Computed values

Calculations on the reaction Ni(CH3NC(CH3)NCH2)(Me-amd)* → Ni(Me-amd)* + CH3NC(CH3)NCH2* on Al-terminated NiAl(100) (Me-amd: N,N'-dimethylacetamidinate) with harmonic transition-state theory on r2SCAN+rVV10//rev-vdW-DF2 (remark: the same calculation in rev-vdW-DF2 missed its lab check on barriers; an earlier saddle may be higher) yield a log10 k_fwd (s⁻¹) at 200 °C of 1.8, a log10 k_fwd (s⁻¹) at 300 °C of 3.6, a log10 k_fwd (s⁻¹) at 400 °C of 4.9 and a log₁₀(k_−1/s⁻¹), reverse step, per site with θ = 1 for each reacting adsorbate, T = 300 °C of 0.0.
With HSE, we obtain for W on Hf's site next to a vacancy of Zr in HfZrO4 (Pc) (polar orthorhombic phase, Hf and Zr in alternate (001) planes, charge -3, spin 1/2, about C1 symmetry, nucleus: Hf with 7 O at 1.98 to 2.36 Å, 3.74 Å from the atom with the most spin) (remark: hardly checked against measurements for such a metal; the isotropic part lacks core polarization) a smallest-magnitude principal value of the ¹⁷⁷Hf hyperfine tensor of 3.01 MHz, an intermediate-magnitude principal value of the ¹⁷⁷Hf hyperfine tensor of 3.11 MHz and a ¹⁷⁷Hf A-tensor eigenvalue of largest magnitude of 4.44 MHz.
With DFT-LDA, we obtain for tetragonal P42/nmc ZrO₂ with La and W substituting 12.5% and 6.25% of the cations, respectively (zero stress, one Zr₂₆La₄W₂O₆₄ special quasirandom structure (SQS)) (remark: not checked against measurements; the tetragonal cell is distorted, and is tetragonal only on average; the cell is held, and may deform if free) an ε∞ (mean) of 5.59.
With PBEsol + Kubo-Greenwood, we obtain for disorder due to antisite defects in cubic trinickel aluminide (Pm-3m) (LRO parameter S = 0.74 (S = 1 ordered, S = 0 random), ferromagnetic starting moments, static lattice, direction-averaged) (remark: not checked against measurements; spin-orbit coupling, which is left out, would probably raise it; functionals differ widely on it; any ferromagnetism of this host is weak, and may not be real) a residual electrical resistivity of the up-spin subband alone (initial moments taken as spin up) of 130 μΩ-cm and a residual resistivity ρ_↓ of the spin channel antiparallel to the initial magnetic moments of 180 μΩ-cm.